Calculations on NaB2F7 (C2/c, monoclinic) with r2SCAN+rVV10 yield a volumetric mass density of 2.21 g/cm³, a formation energy ΔEcp relative to the most competing phases of 8 meV/atom and an E_coh of 5.12 eV atom⁻¹.

With r2SCAN meta-GGA, we obtain for rhombohedral K2Sn2O3 a volumetric mass density of 4.05 g/cm³, a formation energy ΔEcp relative to the most competing phases of 5 meV/atom and an E_coh of 3.98 eV atom⁻¹. When it is measured, the density is 3.98 g/cm³ (rhombohedral).

Calculations on Na3AgO2 (Ibam, orthorhombic) with r2SCAN meta-GGA yield a volumetric mass density of 4.00 g/cm³, a formation energy ΔEcp relative to the most competing phases of -32 meV/atom and an E_coh of 3.13 eV atom⁻¹.

Calculations on BaCa2Au4 (Immm) with DFT (PBE) yield a volumetric mass density of 8.73 g/cm³, a formation energy ΔEcp relative to the most competing phases of -1 meV/atom, an E_coh of 3.34 eV atom⁻¹ and a DOS at EF of 0.41 per eV per atom.

With r2SCAN meta-GGA, we obtain for LaThBe4C4 (P4/mmm, tetragonal) a volumetric mass density of 7.09 g/cm³, a formation energy ΔEcp relative to the most competing phases of 114 meV/atom, an E_coh of 5.75 eV atom⁻¹ and a DOS at EF of 0.30 per eV per atom.

Calculations on RaPdO2 (Cmcm, orthorhombic) with r2SCAN meta-GGA yield a volumetric mass density of 7.47 g/cm³, a formation energy ΔEcp relative to the most competing phases of 9 meV/atom and an E_coh of 4.52 eV atom⁻¹.

With r2SCAN meta-GGA, we obtain for Cs2Cd(SeO3)2 (R-3m, rhombohedral) a volumetric mass density of 5.09 g/cm³, a formation energy ΔEcp relative to the most competing phases of -25 meV/atom and an E_coh of 3.63 eV atom⁻¹.

Calculations on KSrBiBr2 (P4/nmm, tetragonal) with r2SCAN+rVV10 yield a volumetric mass density of 5.03 g/cm³, a formation energy ΔEcp relative to the most competing phases of 44 meV/atom, an E_coh of 3.36 eV atom⁻¹ and a DOS at EF of 0.07 per eV per atom.

Calculations on HfBeSi (P6_3/mmc, hexagonal) with DFT (PBEsol) yield a volumetric mass density of 8.65 g/cm³ and a DOS at EF of 0.13 per eV per atom.

With r2SCAN meta-GGA, we obtain for ordered MgIn0.5Ga0.5 (Pmmm, orthorhombic) a volumetric mass density of 4.69 g/cm³, a formation energy ΔEcp relative to the most competing phases of 22 meV/atom, an E_coh of 2.30 eV atom⁻¹ and a DOS at EF of 0.35 per eV per atom.

Calculations on Zn2TeSe (I-42d) with r2SCAN+rVV10 yield a volumetric mass density of 5.57 g/cm³, a formation energy ΔEcp relative to the most competing phases of 14 meV/atom and an E_coh of 2.81 eV atom⁻¹.

Calculations on thorium monophosphide (Fm-3m, cubic) with r2SCAN+rVV10 yield a volumetric mass density of 8.72 g/cm³, a formation energy ΔEcp relative to the most competing phases of -301 meV/atom, an E_coh of 6.69 eV atom⁻¹ and a DOS at EF of 0.59 per eV per atom. Experimentally, it has a density of 8.813 g/cm³ (X-ray) and a cohesive energy of 1270 kJ/mol, or 6.581 eV per atom (heats of formation).

With r2SCAN meta-GGA, we obtain for Li3Ga (P63/mmc) a volumetric mass density of 2.28 g/cm³, a formation energy ΔEcp relative to the most competing phases of 60 meV/atom, an E_coh of 2.08 eV atom⁻¹ and a DOS at EF of 0.42 per eV per atom.

With r2SCAN meta-GGA, we obtain for YMoB4 (Cmmm, orthorhombic) a volumetric mass density of 5.96 g/cm³, an E_coh of 6.42 eV atom⁻¹ and a DOS at EF of 0.05 per eV per atom.

With r2SCAN+rVV10, we obtain for Pb2O(CO3) (C2/m) a volumetric mass density of 7.67 g/cm³ and an E_coh of 5.03 eV atom⁻¹.

With DFT (PBE), we obtain for W3Al10Si2 (Cm, monoclinic) a volumetric mass density of 6.19 g/cm³, a formation energy ΔEcp relative to the most competing phases of 91 meV/atom, an E_coh of 4.68 eV atom⁻¹ and a DOS at EF of 0.28 per eV per atom.